DFT results

Formula  Symmetry  Case  Functional  Result
Ga2IBr  C2/m  -0.8% biaxial strain in the (001) plane  HSE06+D3  calculated E_g^dir 1.394 eV; E_strain 0.954 meV atom⁻¹; average in-plane stress (σ_xx + σ_yy)/2 (tensile > 0) -0.434 GPa
ordered Hg₀.₂Zn₀.₈S₀.₂Se₀.₈  R3m  -  M05-2X  calculated E_g^dir 3.689 eV